DFT results

| crystal | space group | system | theory | remark | [ρ(B) − ρ(0)]/ρ(0) (orbital, B ⊥ J, mean of three axes, Bλ = 100 T nm) [%] | [ρ(B) − ρ(0)]/ρ(0) (orbital, B ⊥ J, mean of three axes, Bλ = 1000 T nm) [%] | orbital magnetoresistance with field parallel to current (average of three axes, B times mean free path = 100 T nm) [%] | orbital magnetoresistance with field parallel to current (average of three axes, B times mean free path = 1000 T nm) [%] |
|---|---|---|---|---|---|---|---|---|
| L10 RhV | - | r2SCAN structure | HSE06 + Boltzmann transport with a constant mean free path | not checked against measurements; the lattice has imaginary phonons at 295 K in one or more functionals | 0.31 | 9.8 | 0.12 | 3.9 |
| Nb2Te3 | C2/m | r2SCAN structure, axes b < c < a | PBEsol + Boltzmann transport with a constant mean free path | not checked against measurements; without dispersion, so weakly bound layers or chains may lie too far apart | 3.8 | 89 | 2.4 | 39 |
| SrGa2H2 | P-3m1 | r2SCAN structure | HSE06 + Boltzmann transport with a constant mean free path | not checked against measurements; its Fermi surface is small, so slight doping could change this greatly | 4.6 | 250 | 1.3 | 28 |
| Au₃Cd₅ intermetallic | I4/mcm, #140 | r2SCAN structure | PBEsol + Boltzmann transport with a constant mean free path | not checked against measurements | 4.3 | 70 | 2.9 | 40 |
| platinum digermanide | Pnnm, #58 | r2SCAN structure, axes c < a < b | PBEsol + Boltzmann transport with a constant mean free path | not checked against measurements | 1.8 | 57 | 0.69 | 16 |
| lanthanum iridium arsenide (LaIrAs) | I4₁md, #109 | r2SCAN structure | r2SCAN+SOC + Boltzmann transport with a constant mean free path | not checked against measurements | 2.0 | 48 | 0.52 | 10 |
| CaAu₅ intermetallic | F-43m, #216 | r2SCAN structure | r2SCAN + Boltzmann transport with a constant mean free path | not checked against measurements | 1.9 | 44 | 1.3 | 29 |
| titanium rhenium boride (Ti₂ReB₂) | P4/mbm, #127 | r2SCAN structure | HSE06 + Boltzmann transport with a constant mean free path | not checked against measurements | 1.3 | 38 | 0.54 | 5.7 |
| NbPS | Immm, #71 | r2SCAN structure, axes a < b < c | r2SCAN + Boltzmann transport with a constant mean free path | not checked against measurements | 1.3 | 46 | 0.41 | 10 |
| Ni2SnP | Pnma | r2SCAN structure, axes b < c < a | r2SCAN + Boltzmann transport with a constant mean free path | not checked against measurements | 3.1 | 46 | 1.5 | 16 |
| yttrium gallium carbide (Y₃GaC) | Pm-3m, #221 | r2SCAN structure | r2SCAN+SOC + Boltzmann transport with a constant mean free path | not checked against measurements; its Fermi surface is small, so slight doping could change this greatly | 7.8 | 230 | 1.6 | 11 |
| Li₉Al₄ intermetallic | C2/m, #12 | r2SCAN structure, axes b < c < a | LAK + Boltzmann transport with a constant mean free path | not checked against measurements | 2.1 | 47 | 0.75 | 15 |